First-principles data

[PET-OMat-S (machine-learned potential)] BaRuCoO5 (space group C2/c): lowest optical-branch frequency at the BZ center (negative for an imaginary mode) = -103.2 1/cm